Simulation summary

Formula  Space group  System  Functional  HSE06 absorption coefficient at 1000 nm [per μm]  HSE06 high-frequency dielectric constant in the independent-particle approximation
orthorhombic Ag₂CdGeO₄  Pmn2₁  wavelength: 1000  HSE06 with independent particles  0  3.91